Calculated properties

Calculations on Ti4IrRh3Sb4 (#215) with DFT-HSE06 (remark: doubtful: it includes the strain energy of another functional's geometry) yield an enthalpy of mixing ΔH_mix from the F-43m end members TiRhSb and TiIrSb of 0.104 meV per atom.